formula; space group; case; functional; remark; result
TcSr2O4; I4/mmm; -; r2SCAN; -; total magnetic moment per atom 0.0 μB per atom
calcite-type FeBO3; -; ion: O, by: vacancy, directions: 1; a search for hops corrected in HSE06 (with a learned potential, which alone relaxed some or all structures); -; O vacancy migration barrier along the lowest-energy path (HSE06) 1.10 eV
PdNb2Te6; P-31m; (10-12)-oriented surface; r2SCAN+rVV10; perhaps lowered by a distortion; surface formation energy 0.3 J/m2
NiRhGe; Pnma; (013) surface, no spin; r2SCAN; -; surface formation energy 1.8 J/m2